According to r2SCAN+rVV10, BH3 adsorbed on hydroxylated anatase TiO2(001) with 4.7 × 10¹⁴ terminal OH per cm² (molecularly adsorbed at 0.78 per nm²) (remark: the real surface's reconstruction is left out; at best metastable, as a reacted form is lower in r2SCAN+rVV10) has a closest bonding distance of adsorbate H to surface Ti of 1.95 Å, a closest bonding distance of adsorbate B to surface O of 1.53 Å and a largest-magnitude change in B-H bond length on adsorption (signed) of 0.079 Å.

At the r2SCAN+rVV10 level, SiHMe3 adsorbed on bare TiN(100) (molecularly adsorbed at 0.86 per nm²) shows a closest bonding distance of adsorbate H to surface Ti of 2.07 Å and a largest-magnitude change in Si-H bond length on adsorption (signed) of 0.012 Å.

According to rev-vdW-DF2, SiH3CH3 on the Si-terminated (021) facet of TiSi2 in the C49 structure (axis convention a < c < b) has a shortest interfacial H–Ti bond, adsorbate H to surface Ti of 1.95 Å, a d_C–H of the adsorbed species of 1.10 Å, a d_C–Si of the adsorbed species of 1.87 Å and a longest Si–H bond in the adsorbed species of 1.53 Å.